Formula; Case; Functional; Net spin on all the Ag atoms [electrons]; Net spin on all the C atoms [electrons]
cubic diamond (carbon); Ag at a substitutional site (Ag_C), net charge +1, S = 1 spin state, roughly trigonal (C_3v); HSE; 0.30; 1.70